{"compound": "Pca21-phase HfO2 with lanthanum on 6.25% of its cation sites, 1.56% of its O sites vacant to compensate and a further 1.56% vacant without compensation", "system": "mechanically free, single Hf30La2O62 SQS, monodomain, long axis as 1, polarization as 3, sign of P taken from the fluorite reference", "method": "hybrid DFT (HSE06)", "remark": "not checked against measurements", "elastic tensor component C11 [GPa]": 336, "elastic tensor component C22 [GPa]": 380, "elastic tensor component C33 [GPa]": 377, "elastic tensor component C23 [GPa]": 123, "elastic tensor component C13 [GPa]": 97, "elastic tensor component C12 [GPa]": 128}
{"compound": "polar orthorhombic (Pca21) ZrO2 with La on 6.25% of the cation sites and compensating vacancies on 1.56% of the O sites", "system": "(001) film at -3% biaxial strain, one quasi-random Zr30La2O63 cell, single domain, axis 1 the long one and 3 along the polarization as counted from fluorite", "method": "DFT (LDA)", "remark": "not checked against measurements", "elastic tensor component C11 [GPa]": 401, "elastic tensor component C22 [GPa]": 343, "elastic tensor component C33 [GPa]": 391, "elastic tensor component C23 [GPa]": 153, "elastic tensor component C13 [GPa]": 159, "elastic tensor component C12 [GPa]": 191}
{"compound": "wurtzite GaN alloyed with Li and Ta at 12.5% and 12.5% of the cation sites, respectively", "system": "zero external stress, random alloy modelled by one Ga36Li6Ta6N48 SQS, no domain walls", "method": "DFT-PBEsol", "remark": "not checked against measurements; the gap is narrow, which makes responses unsure", "elastic tensor component C11 [GPa]": 263, "elastic tensor component C12 [GPa]": 121, "elastic tensor component C13 [GPa]": 86, "elastic tensor component C33 [GPa]": 208, "elastic tensor component C44 [GPa]": 75}
{"compound": "wurtzite GaN alloyed with Mg and Si at 16.7% and 16.7% of the cation sites, respectively", "system": "(0001) growth plane, 0% biaxial strain, one quasi-random Ga32Mg8Si8N48 simulation cell, free of domain walls", "method": "r²SCAN+rVV10", "remark": "not checked against measurements", "elastic tensor component C11 [GPa]": 344, "elastic tensor component C12 [GPa]": 130, "elastic tensor component C13 [GPa]": 99, "elastic tensor component C33 [GPa]": 360, "elastic tensor component C44 [GPa]": 95}
{"compound": "polar orthorhombic (Pca21) Hf0.5Zr0.5O2 with Al on 6.25% of the cation sites and compensating vacancies on 1.56% of the O sites", "system": "(111) film at +2% biaxial strain, one quasi-random Hf15Zr15Al2O63 cell, single domain, axis 1 the long one and 3 along the polarization as counted from fluorite", "method": "r²SCAN+rVV10", "remark": "not checked against measurements", "elastic tensor component C11 [GPa]": 293, "elastic tensor component C22 [GPa]": 362, "elastic tensor component C33 [GPa]": 375, "elastic tensor component C23 [GPa]": 127, "elastic tensor component C13 [GPa]": 83, "elastic tensor component C12 [GPa]": 115}
{"compound": "polar orthorhombic (Pca21) HfO2 with Al on 12.5% of the cation sites and compensating vacancies on 3.12% of the O sites, with the dopants filling adjacent cation planes in turn, normal to the polar phase's b axis", "system": "fully relaxed (zero stress), Hf28Al4O62 supercell, single ferroelectric domain, Voigt axes 1 ∥ long lattice vector and 3 ∥ P counted from fluorite", "method": "DFT (LDA)", "remark": "not checked against measurements", "elastic tensor component C11 [GPa]": 379, "elastic tensor component C22 [GPa]": 379, "elastic tensor component C33 [GPa]": 360, "elastic tensor component C23 [GPa]": 128, "elastic tensor component C13 [GPa]": 120, "elastic tensor component C12 [GPa]": 152}
{"compound": "polar orthorhombic (Pca21) Hf0.5Zr0.5O2", "system": "stress-free, one quasi-random Hf16Zr16O64 cell, single domain, axis 1 the long one and 3 along the polarization as counted from fluorite", "method": "DFT-PBEsol", "remark": "not checked against measurements", "elastic tensor component C11 [GPa]": 382, "elastic tensor component C22 [GPa]": 388, "elastic tensor component C33 [GPa]": 377, "elastic tensor component C23 [GPa]": 129, "elastic tensor component C13 [GPa]": 116, "elastic tensor component C12 [GPa]": 151}
{"compound": "wurtzite Al0.75Sc0.25N containing 2.08 at.% lutetium relative to total cations", "system": "zero external stress, random alloy modelled by one Al35Sc12LuN48 SQS, no domain walls", "method": "hybrid DFT (HSE06)", "remark": "not checked against measurements", "elastic tensor component C11 [GPa]": 327, "elastic tensor component C12 [GPa]": 146, "elastic tensor component C13 [GPa]": 130, "elastic tensor component C33 [GPa]": 243, "elastic tensor component C44 [GPa]": 105}